Computed values

KLi2SiF8 in No. 2 was studied in r2SCAN, where its electron effective mass equals 10.00 m0. Within r2SCAN, ZrAu2Zn8 in No. 71 is found to have a zirconium 4d density of states at the Fermi energy per eV per zirconium atom of 1.04, a gold 5d density of states at the Fermi energy per eV per gold atom of 0.075 and a zinc 3d density of states at the Fermi energy per eV per zinc atom of 0.007. Within r2SCAN, CaAg2Si2 in No. 139 is found to have a modulus of elasticity in shear of 44.4 GPa, a Young's modulus of 113 GPa, a Poisson's ratio of 0.28, a density of 5.43 g/cm3, a bulk modulus (K) of 83.9 GPa and an elastic anisotropy index Aᵁ of 0.14. LaHo2TaO7 in Cmcm was studied in r2SCAN, where its average volume per atom equals 13.6 Å³/atom. Within r2SCAN+rVV10, Y2NiSb4 in No. 115 is found to have a distance between the nearest nickel and antimony atoms of 2.46 Å, a minimum Sb–Sb interatomic distance of 3.04 Å and a distance between the nearest yttrium and nickel atoms of 3.07 Å. Within r2SCAN+rVV10, Tl4ZnBr6 in No. 128 is found to have a mean Bader charge on thallium atoms of 0.67 e, a mean Bader charge on zinc atoms of 1.06 e and a mean Bader charge on bromine atoms of -0.63 e. YSc(AsO4)2 in No. 119 was studied in r2SCAN shifted to the HSE06 gap, where its zero-frequency electronic refractive index equals 1.84, its ε_∞ equals 3.39, its refractive index at 589 nm equals 1.86, its zero-frequency electronic birefringence Δn(0) equals 0.109, its double refraction for 589 nm light equals 0.114 and its reciprocal dispersive power equals 49. Ba2GePo2S2 in P21/m was studied in r2SCAN+rVV10, where its zz component of the Ge electric-field-gradient tensor in its principal axis system equals -1.61 ×10²¹ V/m², its asymmetry parameter η of the Ge EFG tensor equals 0.58, its modulus of the germanium nuclear quadrupole coupling e²Qq/h equals 7.62 MHz, its highest nuclear quadrupole resonance frequency of germanium equals 1.24 MHz, its zz component of the S electric-field-gradient tensor in its principal axis system equals 12.9 ×10²¹ V/m² and its asymmetry parameter η of the S EFG tensor equals 0.06. LiAgAl in No. 156 was studied in r2SCAN, where its free-carrier plasma frequency equals 6.22 eV, its root mean square (RMS) electron velocity on the Fermi surface equals 10.4 ×10⁵ m/s, its resistivity–mean free path product (ρλ) equals 13.7 ×10⁻¹⁶ Ω m², its minimum plasma energy ħω_p equals 5.06 eV, its maximum plasma energy ħω_p equals 6.73 eV and its resistivity × MFP along the best axis equals 11.8 ×10⁻¹⁶ Ω m². Within r2SCAN, Y3Rh2Ir in No. 164 is found to have an Y 4d PDOS per atom integrated over occupied states of 2.0, an Y 4d-band center vs. E_F (occupied states) of -2.60 eV, a Rh 4d PDOS per atom integrated over occupied states of 8.4, a Rh 4d-band center vs. E_F (occupied states) of -2.36 eV, an Ir 5d PDOS per atom integrated over occupied states of 8.1 and an Ir 5d-band center vs. E_F (occupied states) of -2.57 eV. Sc9MgZr2 in No. 123 was studied in r2SCAN, where its free-carrier plasma frequency equals 1.95 eV, its root mean square (RMS) electron velocity on the Fermi surface equals 1.79 ×10⁵ m/s, its resistivity–mean free path product (ρλ) equals 25.5 ×10⁻¹⁶ Ω m², its minimum plasma energy ħω_p equals 1.62 eV, its maximum plasma energy ħω_p equals 2.10 eV and its resistivity × MFP along the best axis equals 22.9 ×10⁻¹⁶ Ω m². Within r2SCAN, KCuFeS2 in No. 119 is found to have a spacing between the uppermost valence band and the next one of like spin of 0.96 eV. Within r2SCAN+rVV10, HgSn2Br6 in No. 12 is found to have a zz component of the Sn electric-field-gradient tensor in its principal axis system of -7.89 ×10²¹ V/m² and an asymmetry parameter η of the Sn EFG tensor of 0.51. Mg2CoIn in No. 63 was studied in r2SCAN, where its elastic stiffness constant C44 equals 26.3 GPa, its elastic stiffness constant C55 equals 40.5 GPa and its elastic stiffness constant C66 equals 45.6 GPa. Within r2SCAN+rVV10, C15H12ClFN2O5 in No. 2 is found to have an electron DOS effective mass of 9.6 m0, an effective conduction band density of states (300 K) of 7.4e+20 cm^-3, a gap to the next-higher conduction band of 0.08 eV, an effective mass (holes) of 31 m0, a hole density-of-states effective mass of 11 m0 and a N_V (300 K) of 9.2e+20 cm^-3. Ba2ZrVO6 in No. 139 was studied in r2SCAN+U, where its ab-plane effective electron mass equals 1.3 m0 and its electron effective mass along c equals 0.61 m0.